Simulation summary

HSE06 run on half-Heusler RhZrSb finished: calculated band gap E_g = 1.6 eV
HSE06 run on CdP2 [Pna21, orthorhombic], Zn incorporated on the Cd sublattice, 1 out of 8 finished: calculated largest eigenvalue gap in the neighborhood of the Fermi level = 2.068 eV, calculated HOMO-LUMO gap = 2.068 eV [experiment: undoped CdP2 (phase not stated): band gap 2.02 eV]